DFT results

Crystal, Case, Method, Remark, Result
transition state for diffusion of N into the Si-terminated hexagonal MoSi2(10-11) surface, "θ_N = 5.6 nm⁻² (4 atoms/cell), least-bound adatom between its lowest on-surface minimum and its lowest subsurface minimum at depth ≤ 2.15 Å, rest of the adlayer still adsorbed", rev-vdW-DF2, "the layer reconstructs the surface, and other reconstructions may be lower; a whole plane shifted sideways, so it may depend on the slab's size; the saddle leads to a state with another adatom moved", z(N) − z(top atoms of clean surface) 0.03 Å; d_min(N–Si) 1.70 Å; d_min(N–Mo) 2.20 Å; shortest distance from this nitrogen atom to another nitrogen atom of the layer 2.80 Å; partial charge on N from Bader analysis -1.95 e
N absorbed interstitially just under the Si-terminated IrSi(011) surface, "axes b < a < c, weakest-bound N of an adlayer of 5.1 atoms/nm² (4 per cell) moved into its most stable site no more than 2.15 Å below the surface, other N atoms left on the surface", rev-vdW-DF2, "the layer reconstructs the surface, and other reconstructions may be lower; a whole plane shifted sideways, so it may depend on the slab's size; metastable, as a structure with another adatom moved lies lower", z(N) − z(top atoms of clean surface) -2.54 Å; d_min(N–Si) 1.72 Å; d_min(N–Ir) 1.98 Å; shortest distance from this nitrogen atom to another nitrogen atom of the layer 2.78 Å; partial charge on N from Bader analysis -1.27 e
subsurface interstitial N under the Si-terminated C49-TiSi2(021) surface, "axes a < c < b, 1.2 N atoms/nm², most stable site up to 2.37 Å deep", rev-vdW-DF2, the real surface would probably be partly covered by its own adatoms, z(N) − z(top atoms of clean surface) -2.63 Å; d_min(N–Si) 1.79 Å; d_min(N–Ti) 1.98 Å; partial charge on N from Bader analysis -2.13 e